the reaction Ru(MeCp)2* → Ru(cyclo[C(CH2)CHCHCHCH])(MeCp)* + H* on Ru(0001) / harmonic transition-state theory on rev-vdW-DF2 (remark: this method missed its lab check on barriers; an adsorbate's ring lies on the surface, and has nearly left its metal) / log10 of the reverse reaction rate per site in s⁻¹ at unit coverages and 300 °C: -7.2
elementary step CH3OH* → CH3O* + H* on F-covered Mo(321) with 10.8 preadsorbed F atoms per nm², slab area 1.11 × 10⁻¹⁴ cm² per cell / harmonic transition-state theory on RPBE//rev-vdW-DF2 / log10 of the reverse reaction rate per site in s⁻¹ at unit coverages and 300 °C: 3.8
the reaction Al(CH3CH(CH2)CH3)(EtCp)* → Al(CH3CH(CH2)CH3)* + (EtCp)* on Al/Ru-terminated RuAl(110) / harmonic transition-state theory on rev-vdW-DF2 (remark: this method missed its lab check on barriers) / log10 of the reverse reaction rate per site in s⁻¹ at unit coverages and 300 °C: 8.2
reaction Ti(N(CH3)2)2Cl2* → Ti(N(CH3)2)2Cl* + Cl* on Al-terminated Al3Ti(110) precovered with 8.6 C per nm², slab area 1.4 × 10⁻¹⁴ cm² per cell / harmonic transition-state theory on r²SCAN+rVV10//rev-vdW-DF2 (remark: the same calculation in rev-vdW-DF2 missed its lab check on clean surfaces' barriers; the surface itself rearranges; the layer rearranges into a higher form than its reference, and a lower one may exist; an adsorbed state may be short-lived; the layer rearranges into a lower form than its reference; the layer has a lower arrangement that the search missed; the barrier may be too high, as the path starts above the reactants' lowest state; counts from the reactant's rearranged layer; may include a further rebuilding of the surface; the barrier may be too low, as DFT didn't follow the whole path) / log10 of the reverse reaction rate per site in s⁻¹ at unit coverages and 300 °C: -0.1